DFT results

RPBE gives Ga2Mn(100) (P4/mmm) an adsorption energy of H by RPBE of -0.27 eV.
RPBE gives CoMnB3(131) (Cmcm) an adsorption energy of H by RPBE of -0.29 eV, an adsorption energy of Cl by RPBE of -0.53 eV and an adsorption energy of H less that of Cl by RPBE of 0.24 eV.
RPBE predicts that Co5Ba5O14(10-10) (P-3m1) has an adsorption energy of H by RPBE of -1.44 eV, an adsorption energy of CH3 by RPBE of -0.05 eV and an adsorption energy of H less that of CH3 by RPBE of -1.39 eV.
RPBE predicts that the (110) surface of Ti4Fe (I4/m) has an adsorption energy of H by RPBE of -1.00 eV, an adsorption energy of OH by RPBE of -2.21 eV and an adsorption energy of H less that of OH by RPBE of 1.21 eV.
RPBE predicts that Ga2RhNiLa(112) (P4/nmm) has an adsorption energy of H by RPBE of -0.695 eV, an adsorption energy of CO by RPBE of -1.70 eV and an adsorption energy of H less that of CO by RPBE of 1.01 eV.
RPBE predicts that Ir3Se8 (R-3) has an adsorption energy of H by RPBE of -0.74 eV.
RPBE gives YB(0001) (R-3m) an adsorption energy of H by RPBE of -0.84 eV, an adsorption energy of O by RPBE of -2.79 eV and an adsorption energy of H less that of O by RPBE of 1.95 eV.
RPBE gives Pd13Te3(110) (Fd-3m) an adsorption energy of H by RPBE of -0.47 eV, an adsorption energy of CO by RPBE of -1.541 eV and an adsorption energy of H less that of CO by RPBE of 1.07 eV.
RPBE gives PdAsSe(100) (P213) an adsorption energy of H by RPBE of 0.17 eV, an adsorption energy of OOH by RPBE of 3.745 eV and an adsorption energy of H less that of OOH by RPBE of -3.58 eV.
RPBE predicts that Hf5Ge4(010) (Pnma) has an adsorption energy of H by RPBE of -0.94 eV.
RPBE gives the (111) surface of Ti3Cu3O (Fd-3m) an adsorption energy of H by RPBE of -0.85 eV.
RPBE predicts that Pt3SmB(111) (P4mm) has an adsorption energy of H by RPBE of -0.45 eV, an adsorption energy of S by RPBE of -1.434 eV and an adsorption energy of H less that of S by RPBE of 0.98 eV.
RPBE predicts that TiLuSi(001) (P4/nmm) has an adsorption energy of H by RPBE of -0.10 eV.
RPBE gives Zn3Nb3N(110) (Fd-3m) (slab: large) an adsorption energy of H by RPBE of -1.093 eV.
RPBE gives VMn2Ge(110) (Fm-3m) (remark: relaxed again to a volume 11% smaller than its try's) an adsorption energy of H by RPBE of -0.78 eV, an adsorption energy of CO by RPBE of -1.72 eV and an adsorption energy of H less that of CO by RPBE of 0.94 eV.
RPBE predicts that the (10-1) surface of Ta2S3 (P21/m) has an adsorption energy of H by RPBE of 0.28 eV, an adsorption energy of S by RPBE of -0.01 eV and an adsorption energy of H less that of S by RPBE of 0.29 eV.
RPBE gives Nb2HfC2(0001) (R-3m) (slab: large) an adsorption energy of H by RPBE of -1.14 eV.
RPBE predicts that Cu4Ca3(010) (Immm) (slab: large) has an adsorption energy of H by RPBE of -0.21 eV, an adsorption energy of S by RPBE of -2.54 eV and an adsorption energy of H less that of S by RPBE of 2.33 eV.
RPBE predicts that antiperovskite manganese copper nitride(100) has an adsorption energy of H by RPBE of -0.30 eV, an adsorption energy of N by RPBE of -0.80 eV and an adsorption energy of H less that of N by RPBE of 0.498 eV.
RPBE gives Hf5Te4(110) (I4/m) an adsorption energy of H by RPBE of -0.08 eV, an adsorption energy of OH by RPBE of -1.26 eV and an adsorption energy of H less that of OH by RPBE of 1.18 eV.
RPBE gives Ni2Sc3 (R-3) (remark: −1.00 eV on another face) an adsorption energy of H by RPBE of -0.74 eV.
RPBE gives Sn5Rh6B2(10-10) (P-62m) an adsorption energy of H by RPBE of -0.26 eV, an adsorption energy of CO by RPBE of -1.219 eV and an adsorption energy of H less that of CO by RPBE of 0.96 eV.
RPBE predicts that Ga2Lu(010) (Cmmm) has an adsorption energy of H by RPBE of -0.10 eV, an adsorption energy of OH by RPBE of -1.13 eV and an adsorption energy of H less that of OH by RPBE of 1.03 eV.
RPBE predicts that Sn2NiLa(131) (Cmcm) has an adsorption energy of H by RPBE of -0.02 eV.
RPBE gives the (010) surface of GdAu (Cmcm) an adsorption energy of H by RPBE of -0.36 eV, an adsorption energy of OH by RPBE of -1.75 eV and an adsorption energy of H less that of OH by RPBE of 1.39 eV.
RPBE gives PtCa(010) (Cmcm) an adsorption energy of H by RPBE of -0.66 eV, an adsorption energy of CH3 by RPBE of 0.51 eV and an adsorption energy of H less that of CH3 by RPBE of -1.17 eV.
RPBE predicts that the (10-1) surface of Zr4Co2In5 (P2/m) has an adsorption energy of H by RPBE of -0.42 eV, an adsorption energy of N by RPBE of -0.68 eV and an adsorption energy of H less that of N by RPBE of 0.26 eV.
RPBE gives TlMg8(001) (C2/m) an adsorption energy of H by RPBE of -0.08 eV.
RPBE gives the (011) surface of La3Cu4Sn4 (Immm) (slab: large) an adsorption energy of H by RPBE of -0.15 eV, an adsorption energy of O by RPBE of -0.95 eV and an adsorption energy of H less that of O by RPBE of 0.80 eV.
RPBE gives Fe3TmSi2(20-21) (P6/mmm) an adsorption energy of H by RPBE of -0.71 eV, an adsorption energy of CH3 by RPBE of 0.32 eV and an adsorption energy of H less that of CH3 by RPBE of -1.03 eV.
RPBE gives ZnAg2Mg(110) (Fm-3m) (remark: relaxed again to a volume 8% larger than its try's) an adsorption energy of H by RPBE of 0.21 eV, an adsorption energy of CH3 by RPBE of 1.32 eV and an adsorption energy of H less that of CH3 by RPBE of -1.12 eV.
RPBE predicts that chalcopyrite cadmium silicon arsenide(110) has an adsorption energy of H by RPBE of 0.08 eV.